{"compound": "GeSi10C", "space_group": "P3m1, no. 156", "system": "+1.5% biaxial strain parallel to (11-20), zero out-of-plane strain", "method": "r²SCAN+rVV10", "strain-induced change in total energy [meV per atom]": 6.334, "⟨σ∥⟩ (tension positive) [GPa]": 3.571}
{"compound": "Hf3S3Se2Te", "space_group": "P3m1, no. 156", "system": "(0001) in-plane biaxial strain of +2.25%", "method": "r²SCAN+D3(BJ)", "strain-induced change in total energy [meV per atom]": 10.90, "⟨σ∥⟩ (tension positive) [GPa]": 3.032}